Computed values

* Sc4CSeS2 [P-1, #2]: PBEsol K0 113 GPa
* CoLaH6 [R-3m, #166]: PBEsol K0 77 GPa
* BiOF [R-3m]: SevenNet-0 (machine-learned potential) K0 55 GPa
* SnBa3O5 [P-43m, #215]: rigid-ion Morse (force field) (remark: doubtful: the cell is unstable against strain in DFT) K0 51 GPa
* AuNi3Sn3 [Cm]: PET-OMat-S (machine-learned potential) K0 104 GPa
* Ca2CN2H2 [P-3m1, #164]: r2SCAN K0 59 GPa
* IrZrSi [Pnma, #62], on the lattice of NbIrSi: r2SCAN K0 300 GPa
* VGaO4 [Cmmm, #65], on the lattice of GaTaO4: r2SCAN K0 121 GPa